At the r²SCAN+rVV10 level, monolayer boron phosphide on a polar monolayer of α-In2Se3-type Ga2S3 (2×2 on √3×√3 cells, rotated by 30°, the polar layer strained to fit, the polar layer's dipole away from boron phosphide, which lies on its sixfold side) (remark: not checked against measurements) shows a minus the ionisation energy measured to the vacuum above, at K in the supercell's folded Brillouin zone of -5.345 eV, a VBM weight on layer 1 from the bottom of 7 %, a VBM weight on layer 2 from the bottom of 93 %, a CBM at Γ of the folded supercell Brillouin zone, referenced to the top vacuum level of -5.136 eV, a CBM weight on layer 1 from the bottom of 100 % and a CBM weight on layer 2 from the bottom of 0.00 %.

According to rev-vdW-DF2 with spin-orbit coupling, PtSSe (Se-Pt-S upward) stacked on GaS in the AbbA BcA configuration (stacking order: bottom → top, anions: uppercase, in-plane lattices: strained to match) (remark: not checked against measurements) has a valence band maximum at 0.27 of the way from Γ to M relative to the upper vacuum level of -6.426 eV, a VBM weight on layer 1 from the bottom of 4 %, a VBM weight on layer 2 from the bottom of 96 %, a CBM with respect to the top-surface vacuum level (at 0.46 of the distance from Γ to M) of -5.039 eV, a CBM weight on layer 1 from the bottom of 5 % and a CBM weight on layer 2 from the bottom of 95 %.

At the r²SCAN+rVV10 level, a bilayer of GaSe-type Ga2SeTe (Se-Ga-Ga-Te from the bottom) in AbbA BaaB stacking (stacking order: bottom → top, anions: uppercase) (remark: not checked against measurements) shows an energy of the valence band top at the Gamma point measured from the vacuum level above of -5.033 eV, a VBM weight on layer 1 from the bottom of 100 %, a VBM weight on layer 2 from the bottom of 0.00 %, a Γ-valley conduction band edge Ec relative to the vacuum level on the upper side of -3.691 eV, a CBM weight on layer 1 from the bottom of 18 % and a CBM weight on layer 2 from the bottom of 82 %.

At the LDA level, Ga2SSe (GaSe structure) bilayer, AbbA BccB, layers ordered S-Ga-Ga-Se then Se-Ga-Ga-S going up (stacking order: bottom → top, anions: uppercase) (remark: not checked against measurements) shows a VBM relative to the vacuum level above of -5.947 eV and a conduction band edge Ec relative to the vacuum level on the upper side of -4.171 eV.

According to rev-vdW-DF2, a bilayer of SnSSe (S-Sn-Se from the bottom) on GaSe in AbbA CbA stacking (sites lettered from the bottom, anions in capitals, strained to a common lattice) (remark: not checked against measurements) has a VBM relative to the vacuum level above of -5.731 eV and a conduction band edge Ec relative to the vacuum level on the upper side of -5.327 eV.

According to optB86b-vdW, a bilayer of GaSe-type Ga2SeTe (Te-Ga-Ga-Se from the bottom) on ZrSe2 in AbC BccB stacking (sites lettered from the bottom, anions in capitals, strained to a common lattice) (remark: not checked against measurements; rough, as the gap is nearly or fully closed) has a VBM relative to the vacuum level above of -5.232 eV and a conduction band edge Ec relative to the vacuum level on the upper side of -5.247 eV.

According to optB86b-vdW, an anti-aligned CdCl2-on-HfSe2 bilayer in the AbC AcB registry (stacking order: bottom → top, anions: uppercase, in-plane lattices: strained to match) (remark: not checked against measurements) has a VBM relative to the vacuum level above of -5.638 eV and a conduction band edge Ec relative to the vacuum level on the upper side of -5.048 eV.

At the rev-vdW-DF2 level, an antiparallel bilayer of GaSe-type AlS on HfS2 in AbC BaaB stacking (sites lettered from the bottom, anions in capitals, strained to a common lattice) (remark: not checked against measurements) shows a VBM relative to the vacuum level above of -6.307 eV and a conduction band edge Ec relative to the vacuum level on the upper side of -5.377 eV.

At the rev-vdW-DF2 with spin-orbit coupling level, an AbA–BcB–AbA–CaC–BcB–CaC-stacked 6-layer WSe2 slab (stacking order: bottom → top, anions: uppercase) (remark: not checked against measurements) shows an energy of the valence band top at the Gamma point measured from the vacuum level above of -4.968 eV, a VBM weight on layer 1 from the bottom of 11 %, a VBM weight on layer 2 from the bottom of 44 %, a VBM weight on layer 3 from the bottom of 34 %, a VBM weight on layer 4 from the bottom of 10 % and a VBM weight on layer 5 from the bottom of 2 %.

According to rev-vdW-DF2, a bilayer of GaSe-type Ga2SSe (S-Ga-Ga-Se from the bottom) on GaSe in AbbA CbbC stacking (sites lettered from the bottom, anions in capitals, strained to a common lattice) (remark: not checked against measurements) has a VBM relative to the vacuum level above of -5.572 eV and a conduction band edge Ec relative to the vacuum level on the upper side of -4.210 eV.

At the r²SCAN+rVV10 level, a heterobilayer with GaS on top of polar CuBiP2S6 (√3×√3 on 1×1, 30° twist, polar layer lattice-matched by strain, its polarization P directed away from GaS, contact at its Cu-free surface) (remark: not checked against measurements) shows a valence band maximum relative to the vacuum above (at 0.47 of the way from Γ to M in the supercell's folded zone) of -6.272 eV, a VBM weight on layer 1 from the bottom of 78 %, a VBM weight on layer 2 from the bottom of 22 %, a conduction band minimum relative to the vacuum above (at K in the supercell's folded zone) of -4.000 eV, a CBM weight on layer 1 from the bottom of 97 % and a CBM weight on layer 2 from the bottom of 3 %.

According to r²SCAN+rVV10, a bilayer of H-WSeTe (Se-W-Te from the bottom) on H-WSeTe (Te-W-Se from the bottom) in AbA CbC stacking (stacking order: bottom → top, anions: uppercase) (remark: not checked against measurements) has an energy of the valence band top at the Gamma point measured from the vacuum level above of -4.308 eV, a VBM weight on layer 1 from the bottom of 50 %, a VBM weight on layer 2 from the bottom of 50 %, an energy of the conduction band bottom at K with the top-side vacuum level set to zero of -3.305 eV, a CBM weight on layer 1 from the bottom of 50 % and a CBM weight on layer 2 from the bottom of 50 %.